Calculations on the reaction Hf(hfac)3* + F* + Hhfac(g) → Hf(hfac)4* + HF(g) at a top Hf atom (originally bonded to 6 F) on HfF4 (-111) surface (1.78 nm² supercell) with r²SCAN+rVV10 (remark: not checked against measurements; a state may be metastable) yield a reaction energy of the ligand's uptake of 1.39 eV.